Calculated properties

We ran DFT-r2SCAN on an O–Si defect pair (O<sub>i</sub>–Si<sub>Ga</sub>) in IGZO (P2/m, No. 10) (row-ordered Ga/Zn, charge state +1, at the O site coordinated to 1 Ga (1.94 Å) and 3 In (2.21–2.23 Å)) (remark: such values missed their lab check, which had only other elements) and found that its defect-induced change in the 2p binding energy of one zinc atom 3.1 Å from the center of the defect (initial-state model, relative to the perfect crystal) is 0.47 eV, its defect-induced change in the 3d binding energy of one indium atom 3.1 Å from the center of the defect (initial-state model, relative to the perfect crystal) is 0.32 eV, its defect-induced change in the 2p binding energy of one gallium atom 3.5 Å from the center of the defect (initial-state model, relative to the perfect crystal) is 0.45 eV, its mean initial-state In 3d binding energy shift of 2 atoms at 3.5 Å from the defect centre, relative to the pristine crystal is 0.17 eV and its mean initial-state Zn 2p binding energy shift of 2 atoms at 3.8 Å from the defect centre, relative to the pristine crystal is 0.51 eV.
We ran DFT-r2SCAN on N in an interstitial position in zinc oxide (charge state +3) (remark: such values missed their lab check, which had only other elements; metastable, as the same atoms form a lower defect) and found that its Zn 2p BE(defective) − BE(pristine), initial state only, 2-atom mean for the lower-valued of 2 kinds of site at 2.6 Å from the defect centre is 1.78 eV, its Zn 2p BE(defective) − BE(pristine), initial state only, single atom, higher-valued of 2 kinds of site at 2.6 Å from the defect centre is 2.64 eV, its defect-induced change in the 2p binding energy of one zinc atom 2.7 Å from the center of the defect (initial-state model, relative to the perfect crystal) is 0.98 eV, its mean initial-state Zn 2p binding energy shift of 2 atoms at 2.8 Å from the defect centre, relative to the pristine crystal is 1.96 eV, its defect-induced change in the 2p binding energy of one zinc atom 3.6 Å from the center of the defect (initial-state model, relative to the perfect crystal) is 0.97 eV and its mean initial-state Zn 2p binding energy shift of 2 atoms at 4.1 Å from the defect centre, relative to the pristine crystal is 2.00 eV.